[r2SCAN+rVV10] Ba₃N₂ (P3̄m1): magnetisation μ_0M = 0.008 T, spin polarisation at the Fermi level = -53 %
[DFT-r2SCAN] PtCo (I4₁/amd): magnetisation μ_0M = 1.05 T, spin polarisation at the Fermi level = -55 % [experimental value: PtCo (L1_0, P4/mmm): saturation magnetisation = 1.01 T]
[DFT-r2SCAN] V₂NpRbO₈ (C2/m): magnetisation μ_0M = 0.10 T
[DFT-r2SCAN] β-RuTa: magnetisation μ_0M = 0.20 T, spin polarisation at the Fermi level = 59 %
[DFT-r2SCAN] Sn₃Pt₂PdCe₃ (P6̄2m): magnetisation μ_0M = 0.18 T, spin polarisation at the Fermi level = 41 %
[DFT-r2SCAN] Ga₄In₂Ba₃ (P3m1): magnetisation μ_0M = 0.002 T, spin polarisation at the Fermi level = 0.0 %
[DFT-r2SCAN] AgSn₄P₆O₂₄ (P1̄): magnetisation μ_0M = 0.025 T
[r2SCAN+U] Zn3Mn2O7 (Cmc21): magnetisation μ_0M = 0.61 T
[DFT-r2SCAN] MnFe2CuN (P4/mmm): magnetisation μ_0M = 1.83 T, spin polarisation at the Fermi level = -41 %
[DFT-r2SCAN] Fe₁₃Y₃B₂ (P6/mmm): magnetisation μ_0M = 1.35 T, spin polarisation at the Fermi level = -29 %
[r2SCAN+U] NpNa₃F₈ (I4/mmm): magnetisation μ_0M = 0.15 T
[DFT-r2SCAN] V₃Si₂ (P4/mbm): magnetisation μ_0M = 0.14 T, spin polarisation at the Fermi level = 42 %
[DFT-r2SCAN] GaCu₂Ni₆ (P4₂/mnm): magnetisation μ_0M = 0.26 T, spin polarisation at the Fermi level = -53 %
[DFT-r2SCAN] V₈NbTi₃ (R3m): magnetisation μ_0M = 0.21 T, spin polarisation at the Fermi level = -37 %
[DFT-r2SCAN] Ni3Ir2Ga3 (Cmmm): magnetisation μ_0M = 0.085 T, spin polarisation at the Fermi level = -28 %
[DFT-r2SCAN] Rh₇Ga₅Ba₂₀O₄₄ (Pm): magnetisation μ_0M = 0.11 T, spin polarisation at the Fermi level = -100 %